Simulation summary

r2SCAN+rVV10 gives TaCl5 adsorbed on a full inhibitor layer of (dimethylamino)trimethylsilane (bound by SiMe3(NMe2) → SiC5H14N* + ½ H2; 2.0 per nm²), less one molecule per cell, on bare Mo(110) slab (slab cell with a surface area of 1.54 nm²) a nearest-neighbour distance from the molecule's Cl to surface Mo of 2.48 Å, a nearest-neighbour distance from the molecule's Ta to surface Mo of 2.72 Å, a precursor Ta height above the top non-hydrogen atom of the undisturbed layer of -2.5 Å and a net QTAIM (Bader) charge of the adsorbed species of -1.60 e.